Calculations on the Zn_{Ag} defect in Pt3Ag [I4/mmm, tetragonal] (1/8 substitution) with HSE06 yield a substitution energy of -1.81 eV. Calculations on the (010) facet of ordered In0.2Al0.8P0.2As0.8 [Cm, monoclinic] (8.1 Å thick film) with PBEsol yield a surface energy of 0.76 J/m2. Calculations on the (010) facet of Bi3AsTe3 [P21/m, monoclinic] (4.3 Å thick film) with r2SCAN yield an ionization potential of 4.83 eV. Calculations on MgCu2SiS2Se2 [Fmm2, orthorhombic] with PBEsol+U yield a calculated smallest direct gap of 1.487 eV. With Stillinger-Weber (force field), we obtain for Cd4Se2STe [Cm] a transverse speed of sound in a polycrystal of 2.278 km/s and an elastic Debye temperature of 247.2 K. Calculations on ordered Ag2Si0.5Ge0.5Te3 [Cm, monoclinic] with HSE06 yield a mean distance from Si to its 4 nearest neighbours of 2.539 Å and a mean distance from Ge to its 4 nearest neighbours of 2.618 Å. With PBEsol, we obtain for the (110) facet of Mg2ZnN2 [I4/mmm, tetragonal] (13.3 Å thick film) an electron affinity of 3.56 eV. Calculations on the Cu_{Te}⁰ defect in Cu2ZnSiSe3Te [Cm, monoclinic] (32-atom host supercell, chemical potentials taken from the elemental phases) with HSE06 (remark: doubtful: it includes the strain energy of another functional's geometry) yield a formation energy of 2.86 eV. With HSE06, we obtain for the (110) surface of CaSnO3 [Cmcm] (6.0 Å film) a surface energy of 1.27 J/m2. With PBEsol, we obtain for the P_{Sb} defect in La2CuSbS5 [Ima2, orthorhombic] (1/4 substitution) (remark: doubtful: it relaxed to a cell whose proportions differ from the given one's by over 8%) a substitution energy of 0.39 eV. Calculations on CoRhF6 [R-3, rhombohedral] with r2SCAN yield a formation energy of -1.98 eV/atom. Calculations on the (10-10) facet of In5Sn [R32, rhombohedral] (6.6 Å thick film) with HSEsol yield a density of states within about 0.2 eV of the Fermi level of 0.412 states/eV per atom.